DFT results

CdSbO2F in P21/m by RS-DDH => calculated band gap 3.89 eV
SiGe in P-6m2, +1.2% shear strain between [0001] and [11-20] by Tersoff (force field) => energy relative to the unstrained cell 0.479 meV/atom, shear stress 0.601 GPa
LaY3O4Br2I2 in I4mm by SevenNet-l3i5+D3(BJ) (machine-learned potential) => volume 22.7 Å³ per atom
Ti<sub>2</sub>IrGe<sub>5</sub> in C222, orthorhombic by rev-vdW-DF2 => density of states within about 0.2 eV of the Fermi level 0.508 states/eV per atom
RaAu<sub>2</sub>Cl<sub>6</sub> in Immm, orthorhombic by HSE06 hybrid DFT => formation energy -1.05 eV per atom
TiW<sub>2</sub>CN<sub>2</sub> in P3m1, trigonal by PBEsol+SOC => density of states within about 0.2 eV of the Fermi level 0.393 states/eV per atom
Mg<sub>2</sub>CdPd<sub>3</sub>Zn<sub>2</sub> in Immm, orthorhombic by r2SCAN meta-GGA => volume 15.6 Å³ per atom
Zn<sub>2</sub>SnPbSb<sub>4</sub> in I-4, tetragonal, under 1.5 GPa by DFT-LDA => volume 30.5 Å³ per atom
SnPtS<sub>2</sub>Se<sub>2</sub> in P-3m1, trigonal by rev-vdW-DF2 => formation energy -0.41 eV per atom
Ti6In2O in P-3m1 by DFT-LDA => formation energy -0.91 eV per atom
Ba<sub>2</sub>Ag in R-3m, rhombohedral by r2SCAN meta-GGA => density of states within about 0.2 eV of the Fermi level 1.048 states/eV per atom, mean Fermi velocity 3.511 10⁵ m/s, Drude plasma energy (mean over directions) 2.874 eV, Drude plasma energy (in the basal plane) 2.674 eV, Drude plasma energy (along c) 3.237 eV, resistivity times mean free path, ρλ (mean over directions) 23.89 10⁻¹⁶ Ω m²
ordered Cd<sub>0.5</sub>Zn<sub>0.5</sub>S<sub>0.75</sub>Se<sub>0.25</sub> in Amm2, orthorhombic by DFT (PBEsol) => transverse speed of sound in a polycrystal 2.186 km/s, elastic Debye temperature 258.5 K